Simulation summary

Calculations on a Si atom (in C4H12NSi; bonded to 2 C and N, and to N of the surface) of reacted SiMe3(NMe2) (split into C4H12NSi (on Ga and N) and CH3 (on Ga)) on GaN(10-10) (clean surface) (1.01 nm⁻² coverage) with r²SCAN+rVV10 (remark: other products may be lower) yield a bond length Si-C of 1.86 Å, a bond length Si-N of 1.86 Å, a bond length Si-N (to the surface) of 1.75 Å and a height above the adsorbate-free surface's top heavy atom of 1.8 Å.